Simulation summary

With PBEsol, we obtain for a (111)-oriented Cu2Ni surface in #225 (9.5 Å film) (remark: doubtful: it includes the strain energy of another functional's geometry) a surface energy σ of 1.21 J/m². Calculations on a (0001)-oriented hcp rhodium metal surface (17.5 Å film) with PBEsol yield a surface energy σ of 2.40 J/m².